Simulation summary

We ran r2SCAN with spin–orbit coupling on Ge4As2Te7 (R-3m) (remark: The undoped crystal's own electrons and holes change the coefficient by 10 μV/K or more up to 10¹⁸ per cm³ at 300 K, up to 10¹⁹ at 600 K and up to 10²⁰ at 900 K, and the second set's often at heavier doping and lower temperature too. Those values hang on the gap, and on giving electrons and holes the same relaxation time. r2SCAN can close a real gap. HSE06 gives these bands a gap of 0.23 eV) and found that its ni at 300 K is 2.4e+18 per cm³, its ni at 600 K is 1.5e+19 per cm³ and its ni at 900 K is 5.3e+19 per cm³.
When trechmannite AgAsS₂ is calculated with r2SCAN with spin–orbit coupling, the ni at 900 K is 2.4e+16 per cm³.
We ran HSE06 with spin–orbit coupling on tetragonal Ga₄GeSb₂Se (I-42m, No. 121) and found that its ni at 300 K is 3e+13 per cm³, its ni at 600 K is 4.2e+16 per cm³ and its ni at 900 K is 6.6e+17 per cm³.
When monoclinic SbSe₂ (C2/m, No. 12) is calculated with HSE06 with spin–orbit coupling, the ni at 600 K is 1.7e+15 per cm³ and the ni at 900 K is 1.4e+17 per cm³.
When orthorhombic barium platinum oxide Ba₂PtO₃ (Immm, No. 71) is calculated with r2SCAN with spin–orbit coupling (remark: The undoped crystal's own electrons and holes change the coefficient by 10 μV/K or more up to 10¹⁸ per cm³ at 300 K, up to 10²⁰ at 600 K and up to 10²⁰ at 900 K, and the second set's often at heavier doping and lower temperature too. Those values, of which some even have their sign reversed, hang on the gap, and on giving electrons and holes the same relaxation time. r2SCAN usually makes a gap too narrow. HSE06 gives these bands a gap of 1.71 eV), the ni at 300 K is 4.7e+16 per cm³, the ni at 600 K is 6.1e+18 per cm³ and the ni at 900 K is 3.9e+19 per cm³.
We ran r2SCAN with spin–orbit coupling on tetragonal HfSiSe (P4/nmm, No. 129) (remark: The undoped crystal's own electrons and holes change the coefficient by 10 μV/K or more up to 10²¹ per cm³ at 300 K, up to 10²¹ at 600 K and up to 10²¹ at 900 K, and the second set's often at heavier doping and lower temperature too. Those values, of which some even have their sign reversed, hang on the overlap, and on giving electrons and holes the same relaxation time. r2SCAN can close a real gap. HSE06 gives these bands no gap) and found that its ni at 300 K is 5.9e+20 per cm³, its ni at 600 K is 6.3e+20 per cm³ and its ni at 900 K is 7.1e+20 per cm³.
We ran HSE06 with spin–orbit coupling on AsP3 (Cm) and found that its ni at 300 K is 5.9e+14 per cm³, its ni at 600 K is 3.7e+17 per cm³ and its ni at 900 K is 4.2e+18 per cm³.
We ran HSE06 with spin–orbit coupling on orthorhombic potassium selenide K₂Se₃ (Cmc2₁, No. 36) and found that its ni at 900 K is 2.5e+16 per cm³.